Calculated properties

hexagonal MoN$_{2}$ [P-6m2], -2% biaxial strain in the (0001) plane by PET-MAD-S 1.6 (machine-learned potential) => energy relative to the unstrained cell 19.11 meV/atom, mean in-plane stress, positive in tension -17.49 GPa
cubic KTaO$_{3}$ [Pm-3m], +1% uniaxial strain along [111] by PET-OMAD-S (machine-learned potential) => energy relative to the unstrained cell 0.926 meV/atom, uniaxial stress, positive in tension 2.359 GPa
rhombohedral MgInAlO$_{4}$ [R3m], +3% uniaxial strain along [0001] by PBEsol => energy relative to the unstrained cell 5.920 meV/atom, uniaxial stress, positive in tension 5.846 GPa
rhombohedral In$_{3}$GaP$_{3}$Sb [R3m], -3% uniaxial strain along [1-100] by r²SCAN+SOC => energy relative to the unstrained cell 7.020 meV/atom, uniaxial stress, positive in tension -2.785 GPa
SrSnO3 [Imma], +6.75% shear strain between [001] and [100] by rigid-ion Morse (force field) (remark: doubtful) => energy relative to the unstrained cell 13.35 meV/atom, shear stress 5.339 GPa
stannite Cu$_{2}$HgSnSe$_{4}$, +1.5% shear strain between [001] and [110] by r2SCAN => energy relative to the unstrained cell 0.504 meV/atom, shear stress 0.442 GPa
MgBeCd4Se2Te4 [C2], +2% uniaxial strain along [010], other dimensions held by PET-MAD-S 1.6 (machine-learned potential) => energy relative to the unstrained cell 2.113 meV/atom, uniaxial stress, positive in tension 1.111 GPa
monoclinic Ba$_{3}$LaO$_{4}$ [C2/m], -4.5% biaxial strain in the (001) plane by SevenNet-0 (machine-learned potential) => energy relative to the unstrained cell 27.93 meV/atom, mean in-plane stress, positive in tension -4.548 GPa
half-Heusler TaIrGe, +1% biaxial strain in the (110) plane by rSCAN => energy relative to the unstrained cell 3.732 meV/atom, mean in-plane stress, positive in tension 3.440 GPa
cubic ScNiAs [F-43m], -1% biaxial strain in the (001) plane by PET-OMat-S (machine-learned potential) => energy relative to the unstrained cell 2.417 meV/atom, mean in-plane stress, positive in tension -2.393 GPa
monoclinic K$_{2}$NaH$_{2}$F [Cm], -1.2% biaxial strain in the (001) plane by r2SCAN => energy relative to the unstrained cell 0.831 meV/atom, mean in-plane stress, positive in tension -0.616 GPa
tetragonal CuPN$_{2}$ [I-42d], -1.6% biaxial strain in the (110) plane by LDA => energy relative to the unstrained cell 7.054 meV/atom, mean in-plane stress, positive in tension -7.718 GPa
triclinic Mo$_{3}$WO$_{12}$ [P1], +3% biaxial strain in the (001) plane, other dimensions held by PBEsol => energy relative to the unstrained cell 7.866 meV/atom, mean in-plane stress, positive in tension 3.328 GPa
monoclinic Y$_{2}$H$_{2}$SeS$_{3}$ [Pm], +1.5% uniaxial strain along [010] by vdW-DF3-opt1 => energy relative to the unstrained cell 1.033 meV/atom, uniaxial stress, positive in tension 1.079 GPa
tetragonal Na$_{2}$Bi$_{2}$O$_{2}$SSe [P4mm], -1.5% uniaxial strain along [001] by PBEsol => energy relative to the unstrained cell 0.943 meV/atom, uniaxial stress, positive in tension -1.060 GPa
cubic RbMgCl$_{3}$, +0.5% biaxial strain in the (110) plane by r2SCAN => energy relative to the unstrained cell 0.286 meV/atom, mean in-plane stress, positive in tension 0.360 GPa